DFT results

According to r2SCAN+U+rVV10, monoclinic RbTiVBr6 in C2/c, monoclinic has a density of states effective mass for electrons of 10 m₀, an effective DOS N_c (T = 300 K) of 8e+20 per cm³, a ΔE to next CB (same spin) of 0.00 eV, an opposite-spin CB edge relative to the overall CB minimum of 0.72 eV, an effective mass (holes) of 29 m₀ and a hole DOS effective mass of 14 m₀.